- La₃TiO₆ [Cmc2₁, no. 36]: r²SCAN+U+rVV10 (remark: the magnetic order is undecided) magnetization M 0.10 μB per atom
- Mg₄Te₃S [Pmm2, no. 25]: HSEsol magnetization M 0.00 μB per atom
- Cs₃LiSi₄ [Pnma, no. 62]: r2SCAN magnetization M 0.00 μB per atom
- MgGaP₁₂ON₂₁ [P2₁/m, no. 11]: r²SCAN+rVV10 magnetization M 0.00 μB per atom
- MnCo₅Pt₄ [C2/m, no. 12]: r2SCAN magnetization M 1.52 μB per atom
- Sr₂₃BeZr₄O₃₂ [Cm, no. 8]: PBE0 magnetization M 0.00 μB per atom
- BaLa₁₂ [P3̄, no. 147]: r²SCAN+rVV10 magnetization M 0.01 μB per atom
- Mn₂Co₃IrSi₂ [P4̄m2, no. 115]: r2SCAN magnetization M 1.25 μB per atom
- KZr4N5 [R-3m]: r2SCAN magnetization M 0.00 μB per atom
- GeAs [Cmce]: r2SCAN magnetization M 0.00 μB per atom
- ScIn₃(PO₄)₄ [P4̄m2, no. 115]: r2SCAN magnetization M 0.00 μB per atom
- Cu3VSe4 [Pmn21]: r2SCAN magnetization M 0.00 μB per atom
- ScWB₃ [Cmcm, no. 63]: r2SCAN magnetization M 0.00 μB per atom
- Ti10Sn2C9 [P-3m1]: r2SCAN magnetization M 0.00 μB per atom
- Cd₂RuCl₆ [C2/m, no. 12]: r²SCAN+rVV10 magnetization M 0.00 μB per atom
- CsBa4Sr2TiRu4O18 [P-3m1]: r²SCAN+rVV10 (remark: the magnetic order is undecided) magnetization M 0.03 μB per atom
- Na₁₆Hg₃Te₈ [I4/mmm, no. 139]: r²SCAN+rVV10 magnetization M 0.00 μB per atom
- SrBe₄O₅ [Cmm2, no. 35]: r2SCAN magnetization M 0.00 μB per atom
- Na2SiO3 [P63mc]: r2SCAN magnetization M 0.00 μB per atom
- W₆GaSi [Pmma, no. 51]: r2SCAN magnetization M 0.00 μB per atom
- Ni2Cu2Zn3Sn [R-3m]: HSE06 magnetization M 0.00 μB per atom
- tellurium trioxide [Cmcm, no. 63]: r²SCAN+rVV10 magnetization M 0.00 μB per atom
- In14CrGe6S28 [P1]: r²SCANh (remark: the magnetic order is undecided) magnetization M 0.08 μB per atom
- TiVTe₂ [P3̄m1, no. 164]: r²SCAN+rVV10 magnetization M 0.00 μB per atom
- CaB₃N [P2₁/c, no. 14]: r2SCAN magnetization M 0.00 μB per atom
- ZnZrN₂ [R3̄m, no. 166]: HSE06 magnetization M 0.00 μB per atom
- SnSiS₄ [I4̄, no. 82]: r2SCAN magnetization M 0.00 μB per atom
- BaCdSiTe₄ [P4/nbm, no. 125]: r²SCAN+rVV10 magnetization M 0.00 μB per atom
- Sr2CuGaO3S [P4/nmm]: r2SCAN magnetization M 0.00 μB per atom
- CsZr6Si6Te4Se2I [Cmcm]: r²SCAN+rVV10 magnetization M 0.00 μB per atom
- vanadium(V) oxide [P4/n, no. 85]: r²SCAN+U+rVV10 magnetization M 0.00 μB per atom
- Cd₁₆PbGe₁₅As₃₂ [P4̄, no. 81]: HSEsol magnetization M 0.00 μB per atom